Simulation summary

β-Si$_3$N$_4$, defect pair of C replacing N and C replacing Si, q = +1, N site (3 × Si, 1.73 Å) | r²SCAN (remark: such values missed their lab check) | initial-state N 1s binding-energy shift from the perfect crystal (one atom 1.9 Å from the defect's centre): 1.13 eV | initial-state N 1s binding-energy shift from the perfect crystal (one atom 2.0 Å from the defect's centre): 1.06 eV | initial-state N 1s binding-energy shift from the perfect crystal (one atom 2.1 Å from the defect's centre): 1.32 eV | initial-state N 1s binding-energy shift from the perfect crystal (one atom 2.2 Å from the defect's centre): 3.12 eV | initial-state N 1s binding-energy shift from the perfect crystal (one atom 3.0 Å from the defect's centre): 0.25 eV | initial-state N 1s binding-energy shift from the perfect crystal (one atom 3.2 Å from the defect's centre): 0.35 eV
gallium nitride (GaN), defect pair of B replacing Ga and a native Ga interstitial, in the q = +1 charge state | r²SCAN (remark: such values missed their lab check) | initial-state N 1s binding-energy shift from the perfect crystal (one atom 1.3 Å from the defect's centre): 1.07 eV | initial-state N 1s binding-energy shift from the perfect crystal (mean over 3 atoms 3.0 Å from the defect's centre): 0.37 eV | initial-state N 1s binding-energy shift from the perfect crystal (one atom 3.1 Å from the defect's centre): 0.62 eV | initial-state N 1s binding-energy shift from the perfect crystal (mean over 4 atoms 3.2 Å from the defect's centre): 0.58 eV
Si2N2O (Cmc21), Al on Si's site next to a vacancy of O, charge -1 | r²SCAN (remark: such values missed their lab check) | initial-state N 1s binding-energy shift from the perfect crystal (one atom 2.2 Å from the defect's centre, the lower in value of 2 sorts there): -1.43 eV | initial-state N 1s binding-energy shift from the perfect crystal (one atom 2.2 Å from the defect's centre, the higher in value of 2 sorts there): -1.37 eV | initial-state N 1s binding-energy shift from the perfect crystal (one atom 2.3 Å from the defect's centre): -1.46 eV | initial-state N 1s binding-energy shift from the perfect crystal (mean over 2 atoms 3.1 Å from the defect's centre): -0.65 eV | initial-state N 1s binding-energy shift from the perfect crystal (one atom 3.3 Å from the defect's centre): -0.59 eV | initial-state O 1s binding-energy shift from the perfect crystal (one atom 3.3 Å from the defect's centre): -0.69 eV
wurtzite AlN (P63mc), Ge on Al's site, charge +1 | r²SCAN (remark: such values missed their lab check) | initial-state N 1s binding-energy shift from the perfect crystal (mean over 4 atoms 1.9 Å from the defect's centre): 1.40 eV | initial-state N 1s binding-energy shift from the perfect crystal (one atom 3.1 Å from the defect's centre): 0.50 eV